DFT results

With RPBE ΔSCF on r²SCAN+rVV10 geometries, we obtain for a surface Rh atom (bonded to 9 Rh, and to Si of the adsorbate; 0.1 Å above the adsorbate-free surface's top heavy atom) beside the adsorbed product of the step SiMe3(NMe2) → SiMe3* + NMe2* on Rh(111) (clean surface) (1.01 nm⁻² coverage) (remark: its lab check passed, but had no case like this; the product may have lower forms) a Rh 3d5/2 core-level binding energy relative to EF (calibrated against one experimental peak) of 306.99 eV and a binding energy offset of the rhodium 3d5/2 photoemission peak from the substrate's own peak of -0.23 eV.